Computed values

formula; space group; case; expt.; method; remark; result
FeCl2; -; nanosheet, two layers, turned 180°, Cl over Cl; -; DFT-LDA; -; net magnetic moment μ 1.3 μB per atom
KCuC2; P42/mmc, tetragonal; -; -; r²SCAN; -; effective mass of electrons 0.38 m_e
Ca2Ni3CuSi2; P3m1, trigonal; -; -; SevenNet-0 (machine-learned potential); -; atomic volume 17 Å3/atom
YSeS; Pmmn; 2 + 2 superlattice; -; GGA-PBEsol; -; "strong optical absorption onset E_onset at 10 μm⁻¹ 2.510 eV; R(589 nm) 29.01 %; refractive index at 589 nm 3.291; optical extinction coefficient at a wavelength of 589 nm 0.364; refractive index at 193 nm 1.967; optical extinction coefficient at a wavelength of 193 nm 2.125"
ordered Ta0.5Nb0.5Mo4; P4/n, tetragonal; 2 + 2 superlattice; -; SevenNet-0 (machine-learned potential); -; atomic volume 16 Å3/atom
IrPb2; Fm-3m, cubic; -; -; mBEEF; -; atomic volume 24 Å3/atom
Pd3Pt3Cu4; P2/m, monoclinic; 1 + 1 superlattice; -; r²SCAN; -; DOS near E_F (about ±0.4 eV) 0.788 states/eV per atom
VRu2Zn; Fm-3m, cubic; -; -; r²SCAN; -; atomic volume 13 Å3/atom
Pd3S; Cmcm, orthorhombic; -; -; GGA-PBEsol; -; atomic volume 15 Å3/atom
ScCuSi; Pnma, orthorhombic; -; -; PET-OMat-S (machine-learned potential); -; ΔH_f -0.7 eV per atom
RbGaAsH; P63mc, hexagonal; -; -; MS0; -; calculated energy gap 1.3 eV
In4HgSeS2; P2/m, monoclinic; -; -; GGA-PBEsol; -; ΔH_f -0.3 eV per atom
hexagonal Gd2O3; P-3m1, trigonal; -; Gd2O3 (Ia-3): band gap = 5.5 eV; TASK; -; calculated energy gap 5.0 eV
Re2AlGaSi2; P21/m; 2 + 2 superlattice; -; r2SCAN-L; doubtful; effective mass of electrons 0.55 m_e
ordered InSe0.5S0.5; -; nanosheet, two layers, parallel, S over Se; -; PET-OMAD-S+D3(BJ) (machine-learned potential); -; interlayer binding energy of the bilayer 0.300 J m⁻²
LuTaS4; P2/m; -; -; HSE06+D3; -; calculated energy gap 0.9 eV